rev-vdW-DF2 predicts that a 3-layer stack of MoSe2 in AbA BcB CaC stacking (sites lettered from the bottom, anions in capitals, doped by two symmetric gates, carriers at 300 K, atoms held fixed) (remark: not checked against measurements) has a fraction of the 2DEG in layer 1 from the bottom at sheet density n_s = 1×10¹³ cm⁻² of 0.37, a fraction of the 2DEG in layer 2 from the bottom at sheet density n_s = 1×10¹³ cm⁻² of 0.44, a fraction of the 2DEG in layer 3 from the bottom at sheet density n_s = 1×10¹³ cm⁻² of 0.18, a fraction of the 2DEG in layer 1 from the bottom at sheet density n_s = 3×10¹³ cm⁻² of 0.37, a fraction of the 2DEG in layer 2 from the bottom at sheet density n_s = 3×10¹³ cm⁻² of 0.41 and a fraction of the 2DEG in layer 3 from the bottom at sheet density n_s = 3×10¹³ cm⁻² of 0.22.
rev-vdW-DF2 predicts that a 3-layer stack of InSe in AbbA BccB AbbA stacking (stacking order: bottom → top, anions: uppercase, doping: symmetric dual gate, carrier temperature: 300 K, geometry: fixed) (remark: not checked against measurements) has a fraction of the 2DEG in layer 1 from the bottom at sheet density n_s = 1×10¹³ cm⁻² of 0.32, a fraction of the 2DEG in layer 2 from the bottom at sheet density n_s = 1×10¹³ cm⁻² of 0.37, a fraction of the 2DEG in layer 3 from the bottom at sheet density n_s = 1×10¹³ cm⁻² of 0.32, a fraction of the 2DEG in layer 1 from the bottom at sheet density n_s = 3×10¹³ cm⁻² of 0.32, a fraction of the 2DEG in layer 2 from the bottom at sheet density n_s = 3×10¹³ cm⁻² of 0.35 and a fraction of the 2DEG in layer 3 from the bottom at sheet density n_s = 3×10¹³ cm⁻² of 0.32.